Computed values

Compound & Case & Method & Remark & Mean radius R$_{1}$ of the first coordination shell of Cl [Å] & d$_{min}$(Cl–NN) [Å] & Maximum Cl–ligand bond length [Å] & Displacement of the Cl atom from its ideal lattice site [Å] & Spin magnetic moment per dopant atom [μB] & Average distance from the original host atom to its nearest neighbors before substitution [Å] \\
\hline
2H-MoS$_{2}$ (P63/mmc) with a substitutional Cl_S density of 5.8×10²⁰ cm⁻³ (1.56% of the S sublattice) & bulk layered crystal, periodic array of neutral dopants, at the undoped r2SCAN+rVV10 lattice, site symmetry m & r2SCAN+rVV10 & not checked against measurements; another form is close in energy, and other methods may prefer it & 2.567 & 2.486 & 2.730 & 0.23 & 1 & 2.405 \\